Calculated properties

Compound & System & Functional & Remark & Highest harmonic vibrational frequency of the defect atoms (host fixed) [cm⁻¹] & avg. Bader charge per atom of that O [e] \\
\hline
one added water molecule (whole or as two hydroxyls) in amorphous InGaZnO4 (cooled at 3 K/ps) & charge 0, as two hydroxyls, with O bonded to In at 2.18 Å, In at 2.31 Å, Zn at 2.38 Å, and O bonded to Zn at 2.05 Å, In at 2.12 Å, In at 2.38 Å & DFT (r2SCAN) & a learned potential made the glass & 3464 & -1.27 \\